Simulation summary

| Formula | Space group | Theory | Magnetic moment [μB/atom] |
|---|---|---|---|
| LaPd3Pt2 | Cmmm | DFT-r2SCAN | 0.00 |